Calculated properties

Q: What does rev-vdW-DF2 give for an ordered monolayer of the phosphonic acid C8H19O3P (R-PO(OH)2 → RPO3* + H2, R = octyl) on clean Al(111) single-crystal surface (3.63 molecules per nm², 1 per cell) (remark: not checked against measurements)?
A: The WF of the uncoated surface is 4.27 eV.